Computed values

NaNpO2(CO3) in #31 was studied in r2SCAN (remark: the magnetic order is undecided), where its net spin moment equals 0.25 μB per atom.
Na2H(BH4) in Pc was studied in r2SCAN, where its net spin moment equals 0.00 μB per atom.
Within r2SCAN, Zr2MnCo4Sn in #166 is found to have a net spin moment of 0.88 μB per atom.
Tl2MnBr5 in #143 was studied in r2SCAN+U+rVV10, where its net spin moment equals 0.00 μB per atom.
KNa3Sr2SnAs4 in P63cm was studied in r2SCAN+rVV10, where its net spin moment equals 0.00 μB per atom.
Within PBE, SrPdPF in #129 is found to have a net spin moment of 0.00 μB per atom.
Within r2SCAN+U, vanadium(II) fluoride (VF2) in #164 is found to have a net spin moment of 0.00 μB per atom.
Within r2SCAN, KFeCuAs2 in #119 is found to have a net spin moment of 0.00 μB per atom.
Within r2SCAN+rVV10, Gd2Fe2Br in #194 (remark: the magnetic order is undecided) is found to have a net spin moment of 2.48 μB per atom.
Within r2SCAN+rVV10, SrI2 in I4/m is found to have a net spin moment of 0.00 μB per atom.
LaAl3Ge3 in P63/mmc was studied in r2SCAN, where its net spin moment equals 0.00 μB per atom.
Within r2SCAN, cesium heptafluorotungstate(VI) (CsWF7) in #146 is found to have a net spin moment of 0.00 μB per atom.
Pb2LuOsO6 in #14 was studied in r2SCAN, where its net spin moment equals 0.00 μB per atom.
TlSn2IrS6 in #193 was studied in r2SCAN, where its net spin moment equals 0.00 μB per atom.
Within r2SCAN, YbMn2Si2 in I4/mmm is found to have a net spin moment of 0.00 μB per atom.
Within PBEsol, Lu3AlO6 in #148 is found to have a net spin moment of 0.00 μB per atom.